Calculated properties

formula, space group, system, method, adsorption energy of H in the RPA [eV], adsorption energy of S in the RPA [eV], adsorption energy of H less that of S in the RPA [eV]
PtIn, P63/mmc, "(10-10) surface, sites: 1", "RPA, on RPBE's structures", -0.39, -0.42, 0.03